Computed values

Task: estimate the transition-state theory on r²SCAN+rVV10 result for the reaction [C4H9O3P]H* + Ru(EtCp)(dmpd) → [C4H9O3P]Ru(EtCp)* + Hdmpd (Ru(EtCp)(dmpd) = (2,4-dimethylpentadienyl)(ethylcyclopentadienyl)ruthenium) at a full inhibitor layer of butylphosphonic acid (bound by BuPO3H2 + OH* → PC4H10O3* + H2O; 3.4 per nm²), less one molecule per cell, on amorphous SiO2 with 4.1 OH per nm² (1.45 nm² cell, gas at 10 Pa) (remark: not checked against measurements; one patch of a glass that a learned potential made; the slab has a lower form; with estimated vibrations).
Answer: Arrhenius-form activation energy for release of the gaseous product from the surface at 250 °C 1.80 eV, log10 A (s⁻¹) for desorption of the gaseous product at 250 °C 19.6 and log10(k_des/s⁻¹) of the gaseous product at 250 °C 2.3